compound & functional & remark & result & experimental value \\
\hline
hexagonal BN (0001) with an orthorhombic Ga (001) overlayer & r²SCAN+rVV10 with HSE06 band edges & this method failed a lab check: a barrier's change between two metals on one substrate & electron barrier 2.61 eV; hole barrier 2.91 eV & - \\
P63mc ZnO(11-20) on R-3c Ga2O3(01-12) & r²SCAN+rVV10 with HSE06 band edges & - & valence offset (film less substrate) 0.545 eV; conduction offset (film less substrate) -1.57 eV & - \\
film of hexagonal GaN (10-10) on rhombohedral Ga2O3 (01-12), fit 3 & r²SCAN+rVV10 with HSE06 band edges & - & valence offset (film less substrate) 1.63 eV; conduction offset (film less substrate) 0.200 eV & the interface of Ga2O3 with GaN: conduction band offset = 0.1 eV (in size, 298 K, beta-Ga2O3 formed by thermal oxidation of GaN); the interface of GaN with Ga2O3: valence band offset = 1.4 eV (GaN's edge is the higher, polycrystalline Ga2O3, by oxidation, XPS Kraut method) \\
cubic Li2Te (110) with a hexagonal WN (10-10) overlayer, fit 3 & r²SCAN+rVV10 with HSE06 band edges & this method failed a lab check: a barrier's change between two metals on one substrate & electron barrier 2.12 eV; hole barrier 0.803 eV & - \\
Pnma Ca2SiO4(010) on Immm CsS(011) & r²SCAN+rVV10 & - & work of separation 0.671 J/m²; shortest distance across 2.75 Å; interface dipole 0.488 eV & - \\
BaLa/a-HfO2 & r²SCAN & a learned potential made the glass; this method failed a lab check: effective work function on HfO₂ & effective work function 3.21 eV & - \\
cubic TbNiSb (110) on top of cubic AlP (110) & r²SCAN+rVV10 & - & work of separation 1.47 J/m²; shortest distance across 2.34 Å; interface dipole -1.10 eV & - \\
hexagonal Ti2AlC (0001) on top of triclinic In4Sn3O12 (001) & r²SCAN+rVV10 & - & shortest distance across 1.98 Å; interface dipole -0.209 eV & - \\
P-3m1 MgI2(0001) on Immm Sr2PdO3(001) & r²SCAN+rVV10 with HSE06 band edges & - & valence offset (film less substrate) -2.67 eV; conduction offset (film less substrate) -0.564 eV & - \\
cubic YN (100) with a hexagonal Ti (0001) overlayer & r²SCAN+rVV10 with HSE06 band edges & this method failed a lab check: a barrier's change between two metals on one substrate & electron barrier -0.253 eV; hole barrier 1.32 eV & - \\
cubic ZnS (110) with a hexagonal Nb4AlC3 (0001) overlayer & r²SCAN+rVV10 with HSE06 band edges & this method failed a lab check: a barrier's change between two metals on one substrate & electron barrier 0.851 eV; hole barrier 2.55 eV & - \\
rhombohedral KNdS2 (10-14) on top of orthorhombic Zn2SnO4 (001) [spinel (100)] & r²SCAN+rVV10 & - & work of separation 1.30 J/m²; shortest distance across 2.20 Å; interface dipole 0.0250 eV & - \\